Computed values

Compound, System, Functional, Remark, Result
wet-etch cleavage of the Si–O linkage of the Si cluster SiH(SiH3)2–OH by water in aqueous medium, associative reaction in pure water with 3 more waters included explicitly, LC-ωPBE-D3(BJ)/SMD//B3LYP-D4, "this method missed its lab check; in ωB97M-V/SMD it lies below a neighboring minimum, so is no barrier from that side", "first transition-state Gibbs energy referenced to infinitely separated reactants (silicon–oxygen bond formation and 2 hydrogen transfers, 25 °C) 90.0 kJ/mol; Gibbs free energy change from the isolated reactants to the second transition state (hydrogen transfer) at 25 °C 91.3 kJ/mol"
oxidation of the Ge–Si bond in the SiGe cluster model GeH2(SiH3)-SiH3 by H2O2 in aqueous solution, "microsolvated by 2 additional H2O, c(etchant) = 1 mol/L, oxidation in multiple steps", ωB97M-V/C-PCM//B3LYP-D4, "this method missed its lab check; in ωB97M-V/SMD it lies below a neighboring minimum, so is no barrier from that side", "first transition-state Gibbs energy referenced to infinitely separated reactants (silicon–oxygen bond formation and 2 hydrogen transfers, 25 °C) 129.7 kJ/mol"
aqueous cleavage of the Si-O bond of Si(OH)3-OH by water (helped by NH4⁺), "3 extra explicit H2O, [etchant] = 1 M, associative pathway", PBE0-D3(BJ)/SMD//B3LYP-D4, "this method missed its lab check; in ωB97M-V/SMD it lies below a neighboring minimum, so is no barrier from that side", "Gibbs free energy of the first transition state (Si-O bond formation and H transfer) relative to the separated reactants at 25 °C 83.5 kJ/mol; G_rel of transition state 2 (H transfer and Si–O bond rupture, 25 °C, zero at the isolated reactants) 80.2 kJ/mol"
HF-induced Si–H bond breaking in the silicon model cluster Si(SiH3)3–H in water, "6 extra explicit H2O, [etchant] = 1 M, associative pathway", ωB97M-V/SMD//B3LYP-D4, "this method missed its lab check; in ωB97M-V/SMD it lies below a neighboring minimum, so is no barrier from that side", "first transition-state Gibbs energy referenced to infinitely separated reactants (silicon–fluorine bond formation and 2 hydrogen transfers, 25 °C) 71.9 kJ/mol"
aqueous-phase Si-Si bond-breaking reaction of OH⁻ with Si(OSiH3)(SiH3)2-SiH3 (a model compound for silicon underneath its native oxide layer), "3 extra explicit H2O, [etchant] = 1 M, associative pathway", ωB97M-V/C-PCM//B3LYP-D4, this method missed its lab check, Gibbs free energy of the first transition state (Si-O bond formation and H transfer) relative to the separated reactants at 25 °C 30.7 kJ/mol; free energy of the Si–Si cleavage transition state TS2 at 25 °C relative to the reactants at infinite separation 13.7 kJ/mol
Si–Si cleavage step in silicon wet etching by aqueous HF with H3O⁺ (cluster model Si(SiH3)2F-SiH3), "3 additional explicit water molecules, 1 M preassociated etchant, associative pathway", ωB97M-V/C-PCM//B3LYP-D4, "this method missed its lab check; in ωB97M-V/SMD it lies below a neighboring minimum, so is no barrier from that side", "first transition-state Gibbs energy referenced to infinitely separated reactants (silicon–fluorine bond formation and 2 hydrogen transfers, 25 °C) 71.3 kJ/mol"
the aqueous cleavage of the Si-N bond of SiF3-NHSi(CH3)3 (a cluster model of SiCN) by HF2⁻, "3 further explicit waters, etchant at 1 mol/L, associative path", PBE0-D3(BJ)/SMD//B3LYP-D4, "this method missed its lab check; in ωB97M-V/SMD it lies below a neighboring minimum, so is no barrier from that side", Gibbs free energy of the first transition state (Si-F bond formation and H transfer) relative to the separated reactants at 25 °C 34.7 kJ/mol
the aqueous cleavage of the Ga-O bond of Ga(OH)2(H2O)-OGa(OH)2(H2O) (a cluster model of Ga2O3) by F⁻, "3 further explicit waters, etchant at 1 mol/L, a path on which the metal first binds the new group", PBE0-D3(BJ)/SMD//B3LYP-D4, "this method missed its lab check; includes the metal's uptake of water; the metal may hold too few waters; forms with a further bridge, which can be much lower, were left out", G(TS1) − G(separated reactants) for Ga–F formation at 25 °C 25.9 kJ/mol
"H2O attack on the Si-P bond of SiF3-PH2 (P-doped Si cluster model) in aqueous solution, leading to its cleavage", associative reaction in pure water with 3 more waters included explicitly, ωB97M-V/SMD//B3LYP-D4, "this method missed its lab check; no saddle was found, so a constrained structure stands in for it", G(TS1) − G(separated reactants) for Si–O formation at 25 °C 26.3 kJ/mol; G(TS4) − G(separated reactants) for Si–O bond formation at 25 °C 12.6 kJ/mol
In–O bond cleavage in InF2(H2O)-OIn(OH)2(H2O) (a cluster model of In2O3) by HCl in aqueous solution, "pathway with the new ligand coordinating to the metal first, 3 additional explicit waters, preformed etchant complex at 1 mol/L", ωB97M-V/C-PCM//B3LYP-D4, "this method missed its lab check; includes the metal's uptake of water; the metal may hold too few waters; forms with a further bridge, which can be much lower, were left out", "G(TS1) − G(separated reactants) for In–Cl formation at 25 °C -122.2 kJ/mol; relative free energy of the pre-cleavage intermediate carrying a new non-aqua ligand on the metal (25 °C, sum of isolated reactants set to zero) -173.7 kJ/mol; Gibbs free energy of TS2 (In–O bond cleavage) relative to the separated reactants at 25 °C -131.9 kJ/mol; product-complex free energy at 25 °C, referenced to the free reactants -142.4 kJ/mol"
"the aqueous cleavage of the Ge-Si bond of Ge(OH)2-Si on an edge of a ten-atom cage cut from silicon and capped with H, as on a (100) face, with Si elsewhere (a cluster model of SiGe) by water", "3 further explicit waters, in pure water, direct path with no adduct", ωB97M-V/C-PCM//B3LYP-D4, "this method missed its lab check; no saddle was found, so a constrained structure stands in for it", "G_rel(TS1) for Ge-O formation, Ge-Si scission and H transfer (T = 25 °C, separated reactants = 0) 137.5 kJ/mol"
Mo–O bond cleavage in MoO2(OH)-OMoO2OH (a cluster model of MoO3) by H3PO4 in aqueous solution, "3 additional explicit water molecules, 1 M etchant, pathway in which the metal first binds the incoming group", ωB97M-V/SMD//B3LYP-D4, "this method missed its lab check; includes the metal's uptake of water; the metal may hold too few waters; forms with a further bridge, which can be much lower, were left out", "Gibbs free energy of the first transition state (Mo-O bond formation and H transfer) relative to the separated reactants at 25 °C 19.8 kJ/mol; relative free energy of the pre-cleavage intermediate carrying a new non-aqua ligand on the metal (25 °C, sum of isolated reactants set to zero) -14.3 kJ/mol; Gibbs free energy of TS2 (Mo–O bond cleavage) relative to the separated reactants at 25 °C 21.4 kJ/mol; product-complex free energy at 25 °C, referenced to the free reactants -1.7 kJ/mol"
the aqueous oxidation of the Si-Si bond of SiF3-SiH2CH3 (a cluster model of carbon-doped silicon) by H2O2, "3 further explicit waters, etchant at 1 mol/L, multistep oxidation", DLPNO-CCSD(T)/CBS//B3LYP-D4 plus ωB97M-V/SMD solvation, "this method missed its lab check; in ωB97M-V/SMD it lies below a neighboring minimum, so is no barrier from that side", Gibbs free energy of the first transition state (Si-O bond formation and H transfer) relative to the separated reactants at 25 °C 49.5 kJ/mol
the aqueous cleavage of the In-As bond of In(OH)2(H2O)-AsH2 (a cluster model of InAs) by HF, "4 further explicit waters, etchant at 1 mol/L, a path on which the metal first binds the new group", PBE0-D3(BJ)/SMD//B3LYP-D4, "this method missed its lab check; no saddle was found, so a constrained structure stands in for it; includes the metal's uptake of water; the metal may hold too few waters", G(TS1) − G(separated reactants) for In–F formation at 25 °C 10.6 kJ/mol
Si–N bond cleavage in SiF3-NHSi(CH3)3 (a cluster model of SiCN) by HF together with H3O⁺ in aqueous solution, "3 additional explicit water molecules, 1 M preassociated etchant, associative pathway", ωB97M-V/SMD//B3LYP-D4, "this method missed its lab check; no saddle was found, so a constrained structure stands in for it", Gibbs free energy of the first transition state (Si-F bond formation and H transfer) relative to the separated reactants at 25 °C 41.9 kJ/mol
Ga–N bond cleavage in Ga(OH)2(H2O)-NHGa(OH)2(H2O) (a cluster model of GaN) by HF in aqueous solution, "3 additional explicit water molecules, 1 M etchant, pathway in which the metal first binds the incoming group", LC-ωPBE-D3(BJ)/SMD//B3LYP-D4, "this method missed its lab check; includes the metal's uptake of water; the metal may hold too few waters; forms with a further bridge, which can be much lower, were left out", G(TS1) − G(separated reactants) for Ga–F formation at 25 °C 4.1 kJ/mol